Simulation summary

According to r2SCAN+rVV10, the (001) surface of Cu15Cd8TiSn8Te16S16 (space group P1) has an E_surf of 0.53 J/m². According to r²SCAN, the (100) surface of Ni2NbBO6 (space group Pnma) has an E_surf of 1.20 J/m². According to r2SCAN+rVV10, a (010) slab of orthorhombic SrAg₂GeSe₄ (space group I222) has an E_surf of 0.39 J/m². According to r2SCAN+rVV10, a (100) slab of tetragonal CdZnGa₄S₈ (space group P4̄) has an E_surf of 0.92 J/m². At the r²SCAN level, a (131) slab of monoclinic Hf₅ZrN₆ (space group C2/m) shows an E_surf of 1.63 J/m². According to r2SCAN+rVV10, a (110) slab of tetragonal AuAlSe₂ (space group P4₂/m) has an E_surf of 0.41 J/m². According to r²SCAN, a (130) slab of orthorhombic CaYCuSe₃ (space group Cmcm) has an E_surf of 0.52 J/m². According to r2SCAN+U, a (100) slab of tetragonal Mg₂₄CdZn₄Ni₃O₃₂ (space group I4/mmm) has an E_surf of 1.02 J/m². At the r²SCAN level, a (022̄1) slab of rhombohedral Ti₃Bi₂ (space group R3̄m) shows an E_surf of 1.01 J/m². According to r²SCAN, a (0001) slab of trigonal MnFeGe (space group P3̄m1) has an E_surf of 1.18 J/m². According to r²SCAN, the (10-14) surface of ThHfN2 (space group R-3m) has an E_surf of 1.45 J/m². According to r2SCAN+rVV10, the (001) surface of Y2Sc2O (space group P4/mmm) has an E_surf of 1.32 J/m². According to r2SCAN+D4, a (0001) slab of 1T-SiTe₂ (space group P3̄m1) has an E_surf of 0.13 J/m². At the r²SCAN level, a (010) slab of monoclinic Sc₅TeSe₅ (space group C2/m) shows an E_surf of 0.37 J/m². At the r2SCAN+rVV10 level, a (201̄) slab of monoclinic HgAu₂SnSe₃S (space group Cm) shows an E_surf of 0.36 J/m². At the r²SCAN level, a (111) slab of cubic MnSb₃ (space group Im3̄) shows an E_surf of 0.58 J/m². At the r2SCAN+rVV10 level, the (110) surface of LiUF5 (space group I41/a) shows an E_surf of 0.54 J/m². According to PBEsol, a (001) slab of orthorhombic Mo₄N₃ (space group Imm2) has an E_surf of 2.65 J/m². According to PBEsol, a (110) slab of η-Zr₄Pd₂O has an E_surf of 1.94 J/m². According to r²SCAN, a (311̄) slab of monoclinic Zn₂Si₂Sb₃P (space group C2) (remark: may be polar) has an E_surf of 0.71 J/m². At the r2SCAN+rVV10 level, a (010) slab of monoclinic BaSrLuBiO₆ (space group Pc) shows an E_surf of 1.44 J/m². At the r2SCAN+D4 level, a (112̄0) slab of trigonal Ge₃TeSe₂ (space group P3m1) shows an E_surf of 0.39 J/m². At the r²SCAN level, the (011) surface of Bi3NbO7 (space group C2221) shows an E_surf of 0.58 J/m². At the r2SCAN+U level, the (130) surface of Ni3(AsO4)2 (space group Cmce) shows an E_surf of 1.19 J/m².